Q: What does an optimally tuned hybrid with spin-orbit coupling give for monoclinic BiPdNbO5 (Pm, no. 6)?
A: The computed band gap is 2.40 eV.

Task: estimate the HSE06 result for HgWO4 (C2/c).
Answer: computed band gap 3.72 eV

Task: estimate the r2SCAN result for LuMgNiAl3 (Cmcm).
Answer: computed band gap 0.00 eV

Q: What does DD-r2SCANH with spin-orbit coupling give for trigonal MgSnSb2Br4 (P3m1, no. 156)?
A: The computed band gap is 1.56 eV.

Q: What does HSE06 give for tetragonal ordered Cs0.5Li0.5Br (I-42d, no. 122)?
A: The computed band gap is 5.34 eV.

Task: estimate the PBEsol result for cubic LiCa (Pm-3m, no. 221).
Answer: computed band gap 0.00 eV

Task: estimate the DD-r2SCANH with spin-orbit coupling result for rhombohedral rubidium bromate (R3m, no. 160).
Answer: computed band gap 7.29 eV

Q: What does GW (G₀W₀@r2SCAN) give for orthorhombic NaZn2InTe4 (Pmn2_1, no. 31) (start: r²SCAN)?
A: The computed band gap is 2.26 eV.

Task: estimate the HSE06 result for trigonal BaAlSiH (P3m1, no. 156).
Answer: computed band gap 1.21 eV

Task: estimate the HSE06 with spin-orbit coupling result for HgNiS2 (P21/c).
Answer: computed band gap 1.41 eV

Task: estimate the HSE06 result for rhombohedral ordered Ba0.875Ca0.125TiO3 (R3m, no. 160).
Answer: computed band gap 3.79 eV

Task: estimate the HSE06 result for RbSbO2 (C2/c).
Answer: computed band gap 3.28 eV

Task: estimate the G0W0 with spin-orbit coupling result for tetragonal NaAgO (I4/mmm, no. 139).
Answer: computed band gap 2.87 eV

Task: estimate the HSE06 result for rhombohedral CaAg2CdCl6 (R-3, no. 148).
Answer: computed band gap 4.14 eV

Task: estimate the optB86b-vdW result for trigonal IrTeSe (P3m1, no. 156).
Answer: computed band gap 0.00 eV

Task: estimate the PBEsol result for cubic Sr2TaReO6 (Fm-3m, no. 225).
Answer: computed band gap 0.00 eV

Q: What does GW (G₀W₀@r2SCAN) give for hexagonal phosphorus triiodide (P6_3cm, no. 185) (start: r²SCAN)?
A: The computed band gap is 3.28 eV.

Task: estimate the HSE06 result for orthorhombic Na2SrHgSb2 (Pmc2_1, no. 26).
Answer: computed band gap 0.24 eV

Task: estimate the HSE06 result for monoclinic ordered Li2Hf0.5Ti0.5N2 (P2/m, no. 10).
Answer: computed band gap 2.10 eV

Q: What does GW (G₀W₀@r2SCAN) give for cubic ordered RbMg0.5Cd0.5I3 (Fm-3m, no. 225) (start: r²SCAN)?
A: The computed band gap is 2.38 eV.

Q: What does HSE06 give for CsCl2F7 (C2/m)?
A: The computed band gap is 4.75 eV.

Q: What does HSE06 give for BaBeS2 (I-42d)?
A: The computed band gap is 3.08 eV.

Q: What does HSE06 give for tetragonal Na6H2TeS (P4/mmm, no. 123)?
A: The computed band gap is 3.50 eV.

Task: estimate the HSE06 result for triclinic Na2(NO2)(NO3) (P1, no. 1).
Answer: computed band gap 4.46 eV

Task: estimate the HSE06 result for HBO2 (Cc).
Answer: computed band gap 9.00 eV

Q: What does HSE06 give for orthorhombic potassium difluoroiodate (Pca2_1, no. 29)?
A: The computed band gap is 4.69 eV.

Task: estimate the HSE06 with spin-orbit coupling result for wurtzite-stannite Cu2CdSiSe4.
Answer: computed band gap 1.57 eV

Task: estimate the HSE06 result for tetragonal LiCdAs (P4/nmm, no. 129).
Answer: computed band gap 0.63 eV

Q: What does optB86b-vdW give for tetragonal ordered LiMg0.5Zn0.5Sb (I-42d, no. 122)?
A: The computed band gap is 1.09 eV.

Q: What does DD-r2SCANH with spin-orbit coupling give for Ta2NbN3S3 (P-1)?
A: The computed band gap is 1.49 eV.

Q: What does HSE06+D3 give for monoclinic Zn2BeH2F4 (C2, no. 5)?
A: The computed band gap is 6.07 eV.

Q: What does HSE06 give for monoclinic BeB2Se4 (Pc, no. 7)?
A: The computed band gap is 2.91 eV.